Computed values

Rh2Ni2AsP (space group P4mm), neutral vacant arsenic site, 24-site supercell, all Δμ = 0 relative to the elemental phases | PBEsol | defect formation energy: 3.6 eV
Mg-Zr-Rh-Zn compound MgZrRhZn (space group F-43m), neutral vacant zinc site, 32-site supercell, all Δμ = 0 relative to the elemental phases | PBEsol | defect formation energy: 0.9 eV
WMo2S3Se3 (space group P3m1), neutral S-on-Mo antisite (next to 3 S and 3 Se), 36-atom cell, from the pure elements | rVV10 | defect formation energy: 5.3 eV
La-Pt-Ga compound La2PtGa (space group P21/m), neutral nitrogen interstitial defect, 32-site supercell, all Δμ = 0 relative to the elemental phases | HSE06 (remark: doubtful: it includes the strain energy of another functional's geometry) | defect formation energy: -1.3 eV
lithium uranium sulfide (Li2US3) (space group C2/m), neutral vacant lithium site (site 3 of 3), 36-site supercell, all Δμ = 0 relative to the elemental phases | r2SCAN (remark: doubtful: it includes the strain energy of another functional's geometry) | defect formation energy: 2.2 eV
Ta-Au-Cu compound TaAu2Cu (space group P4/mmm), neutral gold-on-tantalum antisite defect, 32-site supercell, all Δμ = 0 relative to the elemental phases | PBEsol | defect formation energy: 0.8 eV
Mg-Rh-Zn compound MgRh4Zn3 (space group R-3m), neutral rhodium-on-magnesium antisite defect, 32-site supercell, all Δμ = 0 relative to the elemental phases | PBEsol | defect formation energy: 1.4 eV
Hf-Mo-Ga compound Hf2MoGa5 (space group I4/mmm), neutral vacant gallium site (next to 6 Ga, 4 Hf and 2 Mo), 32-site supercell, all Δμ = 0 relative to the elemental phases | PBEsol | defect formation energy: 1.7 eV